According to r2SCAN meta-GGA, SnO2 (stannic oxide) [P6222, hexagonal] (remark: doubtful) has a hole effective mass m_h* harmonically averaged over directions of 6.458 m_e.
At the PET-MAD-S 1.6 (machine-learned potential) level, Ag2InScO4 [P-3m1] (-1% biaxial strain in the (0001) plane) shows a strain-induced change in total energy of 2.029 meV atom⁻¹ and an average of the two in-plane principal stresses (tension taken as positive) of -2.313 GPa.
According to DFT (PBE), AuAgHg6 [R-3m, rhombohedral] has a V/N of 26 Å^3/atom.
According to GFN1-xTB (tight binding), ordered Ge0.125Si0.875 [R3, rhombohedral] has a density of states N(E) averaged over approximately E_F ± 0.2 eV of 0.115 states/eV per atom.